Simulation summary

## In4Al2P3As3 (No. 25)
PET-OMat-S (machine-learned potential) results
bulk modulus: 60 GPa

## NaAlGe (No. 216)
r2SCAN results
bulk modulus: 51 GPa

## CoAgAl (No. 107)
PBEsol results
bulk modulus: 148 GPa

## Ga2AlN3 (No. 156)
PBEsol results
bulk modulus: 193 GPa

## NaLiTe (No. 129)
LDA results
bulk modulus: 28 GPa

## Ga5PAs4 (No. 82)
WC results
bulk modulus: 74 GPa

## IrMnO4 (Cmmm)
PET-OMat-S (machine-learned potential) results
remark: not the ground state
bulk modulus: 123 GPa

## LiNiO6Br (No. 149)
SevenNet-l3i5 (machine-learned potential) results
bulk modulus: 59 GPa

## TaNbMo2Co12 (No. 187)
PET-OMat-S (machine-learned potential) results
bulk modulus: 227 GPa

## Li2BiNbO6 (No. 146)
PET-OMat-S (machine-learned potential) results
bulk modulus: 104 GPa

## BaSrIn6 (No. 225)
PET-MAD-S 1.6 (machine-learned potential) results
bulk modulus: 32 GPa

## CaLaSn6 (No. 123)
PET-OMAD-S (machine-learned potential) results
bulk modulus: 54 GPa

## SnSF2 (No. 123)
AM05 results
bulk modulus: 50 GPa

## Sc3BPb (Pm-3m)
PBE results
bulk modulus: 79 GPa

## Ag4PbP10 (No. 160)
PET-MAD-S 1.6 (machine-learned potential) results
bulk modulus: 59 GPa

## NbWSi4 (F222)
PET-OMat-S (machine-learned potential) results
bulk modulus: 187 GPa